- self-standing graphene sheet, recoil ejection of C from the surface, C recoil launched 25° from the outward surface normal at a random unobstructed azimuth, the C being outermost with 3 C-C bonds to the surface, 3.91 nm² simulation cell, 0 K: r2SCAN molecular dynamics (remark: this method missed its lab check on differences between elements' cohesive energies) threshold recoil energy E_th 21.0 eV, minimum recoil energy for ejection over the removal energy at frozen geometry 1.37
- monolayer MoS2 with Cl substituting for S at 8.6 per nm², recoil ejection of MoCl from the surface, Mo at z_top − 1.97 Å (z_top = highest atom), MoCl kicked as one unit along the outward normal with its shared ligands, bonded to the surface via 3 Mo-S, 2 Mo-Cl and 2 Cl-Mo, A = 1.40 nm², T = 0 K: r2SCAN molecular dynamics (remark: not checked against measurements; it probably has to squeeze past another atom; the threshold for a recoil of one of its atoms alone could be quite different) recoil ejection threshold for Mo leaving as MoCl2 12.5 eV
- 4H-SiC(0001), with one H on each top Si atom, recoil ejection of C from the surface, kick 25° from the outward normal at a random open azimuth to the C atom, which has 4 C-Si bonds to the surface and lies 2.10 Å below the highest atom, 0.98 nm² cell at 0 K: r2SCAN molecular dynamics (remark: not checked against measurements; it probably has to squeeze past another atom) threshold recoil energy E_th 19.2 eV, minimum recoil energy for ejection over the removal energy at frozen geometry 1.45
- chlorinated α-Al2O3(0001), with 5.1 terminal Cl and 5.1 bridging OH per nm², recoil ejection of Cl from the surface, kick along the outward normal to the Cl atom, which has 1 Cl-Al bond to the surface and is outermost, 1.37 nm² cell at 0 K: r2SCAN molecular dynamics (remark: not checked against measurements) threshold recoil energy E_th 6.32 eV, minimum recoil energy for ejection over the removal energy at frozen geometry 1.17
- initially bare Cu(111), then modified (added H: 18.2 per nm²), recoil ejection of CuH from the surface, kick along the outward normal to the group CuH as a whole with ligands that it shared with its neighbours, which has 9 Cu-Cu, 2 Cu-H and 2 H-Cu bonds to the surface and whose Cu lies 0.85 Å below the highest atom, 0.66 nm² cell at 0 K: r2SCAN molecular dynamics (remark: this method missed its lab check on differences between elements' cohesive energies; it probably has to squeeze past another atom) threshold recoil energy (at which the Cu leaves as Cu) 5.61 eV
- F/Mo(100) at a coverage of 20.2 atoms/nm², recoil ejection of F from the surface, topmost F, bonded to 1 surface Mo atom, initial velocity along the outward normal, 0.79 nm² supercell, T = 0 K: r2SCAN molecular dynamics (remark: this method missed its lab check on differences between elements' cohesive energies; not converged with the k-mesh) threshold recoil energy E_th 5.81 eV, minimum recoil energy for ejection over the removal energy at frozen geometry 1.05